Task: estimate the DFT-HSE06 result for Cd5HgS3Te3 (space group Cm) (+1.6% biaxial strain in the (001) plane).
Answer: distance from Hg to its farthest first-shell neighbor 2.788 angstrom and (001) out-of-plane strain -1.802 %

Q: What does DFT-r2SCAN give for Cd4HgTe2Se3 (space group Cm) (+1.5% biaxial strain in the (100) plane)?
A: The distance from Hg to its farthest first-shell neighbor is 2.728 angstrom and the (100) out-of-plane strain is -1.382 %.

Task: estimate the HSE06+D3 result for C2HgN2O2 (space group Cmce).
Answer: distance from Hg to its farthest first-shell neighbor 2.021 angstrom

Q: What does DFT-HSE06 give for Cd5HgS3TeSe2 (space group Cm) (-0.8% biaxial strain in the (001) plane)?
A: The distance from Hg to its farthest first-shell neighbor is 2.650 angstrom and the (001) out-of-plane strain is 0.918 %.

Q: What does DFT-HSE06 give for Cu4Hg2SiGeS4Se4 (space group P1)?
A: The distance from Hg to its farthest first-shell neighbor is 2.666 angstrom.

Task: estimate the DFT-r2SCAN result for Hg3Zn2Se5 (space group Cm) (+2% uniaxial strain along [100]).
Answer: distance from Hg to its farthest first-shell neighbor 2.688 angstrom and avg. transverse strain εT -0.612 %

Q: What does HSE06+D3 give for montroydite (HgO) (space group Pnma)?
A: The distance from Hg to its farthest first-shell neighbor is 2.032 angstrom.

Task: estimate the DFT-r2SCAN result for MgHg3Se4 (space group Pc) (+2% uniaxial strain along [001]).
Answer: distance from Hg to its farthest first-shell neighbor 2.698 angstrom and avg. transverse strain εT -0.725 %